Experimentally, Ba0.5Ca0.5CO3 (P21/m) has a refractive index of 1.684 (barytocalcite, single crystal, at 589 nm, greatest principal value, natural, minor Sr). r2SCAN shifted to the HSE06 gap predicts that barytocalcite Ba0.5Ca0.5CO3 has a principal index of refraction at λ = 589 nm with vibration direction 41° from c of 1.56, a RI at 589 nm (along b) of 1.71 and a refractive index at 589 nm in a direction 25° from the a axis of 1.72.
r2SCAN+rVV10 shifted to the HSE06 gap predicts that C18H10N2O2S2 (Cc) has a principal index of refraction at λ = 589 nm with vibration direction 14° from c of 1.76, a refractive index at 589 nm in a direction 16° from the a axis of 2.47 and a RI at 589 nm (along b) of 2.99.
r2SCAN shifted to the HSE06 gap + spin-orbit coupling gives K2PbCdCl6 (P4mm) an ordinary refractive index at 589 nm of 1.86 and a n (E ∥ c, λ = 589 nm) of 1.93.
r2SCAN+rVV10 shifted to the HSE06 gap gives Tl2SrPaBr8 (P2/m) a principal index of refraction at λ = 589 nm with vibration direction 24° from c of 1.79, a RI at 589 nm (along b) of 1.84 and a refractive index at 589 nm in a direction 29° from the a axis of 1.87.